Calculated properties

amorphous gallium-zinc oxide (1:5 Ga:Zn), O vacancy holding one H (charge 0; as H on metal; the missing O was bonded to 1 Ga and 2 Zn; nearest metals Ga at 1.6 Å, Zn at 2.1 Å, Zn at 2.9 Å, Zn at 3.1 Å and Zn at 3.5 Å); DFT-HSE06 (remark: not checked against measurements; a learned potential made the glass); energy relative to the average of the two neighboring charge states (positive if this form is never stable): 0.90 eV
amorphous 3:1:2 indium-gallium-zinc oxide, interstitial H (charge 0; as H on metal; nearest metals Zn at 1.7 Å, Zn at 1.9 Å, Zn at 2.7 Å, In at 3.0 Å and Zn at 3.1 Å); DFT-HSE06 (remark: not checked against measurements; a learned potential made the glass; the structure isn't a minimum in HSE06); ΔE vs. mean of neighbouring charge states (positive if this form is never stable, hydride at -1 only): 2.19 eV